| Compound | Space group | System | Method | Highest power factor over relaxation time (300 K) [×10¹⁰ W/(m K² s)] | Highest power factor over relaxation time (600 K) [×10¹⁰ W/(m K² s)] | Highest power factor over relaxation time (900 K) [×10¹⁰ W/(m K² s)] |
|---|---|---|---|---|---|---|
| SeS₂ | C2, no. 5 | hole-type charge carriers | HSE06 with spin–orbit coupling | 11 | 30 | 50 |
| stannite Cu₂ZnGeS₄ | I-42m, no. 121 | hole-type charge carriers | HSE06 with spin–orbit coupling | 12 | 41 | 74 |
| TlScMo2O8 | P-3m1 | electrons | HSE06 with spin–orbit coupling | 15 | 30 | 41 |
| brownmillerite Sr₂ScGaO₅ | - | conduction electrons | HSE06 with spin–orbit coupling | 2.8 | 7.6 | 13 |